Simulation summary

a substrate-free HfO₂ film 6 cation layers thick, cut parallel to the (100) plane of the antipolar Pbca crystal (indexing cell 10.0 Å × 5.2 Å × 5.0 Å, H₂O uptake of 1 per 26 Å² per side) was studied in LDA on r2SCAN+rVV10 geometries (remark: the same calculation in r2SCAN+rVV10 missed its lab check), where its surface energy (mean of both faces, relative to the crystal and free H2O at 0 K) equals 0.76 J/m² and its integral adsorption energy per H₂O, starting from the uncovered film (negative for exothermic uptake) equals -2.315 eV.

Within LDA on r2SCAN+rVV10 geometries, a free-standing (100) slab of nonpolar orthorhombic (Pbcn) Hf₀.₅Zr₀.₅O₂ with 8 cation layers (indexed with a = 4.9 Å, b = 5.7 Å, c = 5.2 Å, alternating Hf/Zr layers, no adsorbates) (remark: not checked against measurements) is found to have a surface energy (mean of both faces) of 2.06 J/m², an E_rel (reference: bulk monoclinic P21/c) of 670.8 meV per cation, an energy of the parent bulk crystal relative to the bulk monoclinic (P21/c) phase of 194.4 meV per cation and an absolute difference in E_vac between the top and bottom surfaces of 0.00 eV.

a free-standing (010) film of 6 cation layers cut from antipolar orthorhombic (Pbca) ZrO2 (indexed on a 10.1 × 5.3 × 5.1 Å cell, at +3% biaxial strain, bare) was studied in r2SCAN on r2SCAN+rVV10 geometries (remark: not checked against measurements; it may have no barrier to the lower form; only metastable), where its surface energy (mean of both faces, relative to the equally strained crystal) equals 1.39 J/m², its energy relative to the unstrained bulk monoclinic (P21/c) phase equals 496.4 meV per cation and its absolute difference in E_vac between the top and bottom surfaces equals 0.00 eV.